Simulation summary

1. HoTiTaO6 (P21/c): r2SCANh, of the electrons alone, at long wavelengths birefringence 0.089, refractive index 2.133